Calculated properties

crystal  symmetry  case  method  remark  result
In2SrF4  I4/mmm  -  vdW-DF-cx  -  hole effective mass (harmonic mean over directions) 1.188 m_0; Hill-averaged shear modulus G<sub>H</sub> 18.34 GPa; VRH Young's modulus 45.43 GPa; C<sub>11</sub> 58.64 GPa; C<sub>12</sub> 30.45 GPa
IrAgCu2  P4/mmm  -  LDA  -  V/N 13.0 Å³/atom
ScAgGa  #63  -  r2SCAN+rVV10  -  N(E) within ~0.4 eV of E<sub>F</sub> 0.620 states/eV per atom
TaMo  Fd-3m  -  PBEsol+DMFT  -  long-time d-shell moment in the paramagnet (maximum over sites) 0.000 μB; maximum short-time (τ = 0) d-shell moment 1.749 μB; ratio of the quasiparticle effective mass to the band mass 1.040
In<sub>5</sub>GaAsPSb<sub>4</sub>  #8  +1% [100] uniaxial strain  r2SCAN  -  unit-cell parameter a 19.56 Å; b 4.441 Å; cell parameter along the c axis 8.911 Å; ρ<sub>calc</sub> 5.453 g/cc; mean nearest-neighbor separation 2.649 Å; shortest Sb–neighbor distance in the first coordination shell 2.657 Å
GaAl2B2Sb5  R3m  -1.5% uniaxial strain along [0001], other dimensions held  r2SCAN0  -  calculated energy gap 0.99 eV
Ag<sub>3</sub>Te<sub>2</sub>  #164  -  PBEsol  without LO-TO splitting  highest optical phonon frequency at Γ 130 1/cm
Ta<sub>2</sub>V<sub>3</sub>C<sub>2</sub>N<sub>3</sub>  #187  -  HSE06  -  calculated energy gap 0.00 eV
Pb<sub>2</sub>ZnSnTe<sub>4</sub>  #160  -  HSE06  -  N(E) within ~0.2 eV of E<sub>F</sub> 0.053 states/eV per atom
Ti<sub>2</sub>CrN  #166  -  r2SCAN-L  -  N(E) within ~0.2 eV of E<sub>F</sub> 0.782 states/eV per atom; ⟨v<sub>F</sub>⟩ 2.611 10⁵ m/s; spin polarisation of the electronic states near the Fermi level -22.43 %; largest local spin magnetic moment μ<sub>spin</sub> 2.238 μB
Na<sub>2</sub>SnBr<sub>4</sub>  #65  -  LDA  -  V/N 28.1 Å³/atom
VAu<sub>3</sub>  #221  -  r2SCAN+rVV10  -  total magnetic moment per atom 0.89 Bohr magnetons per atom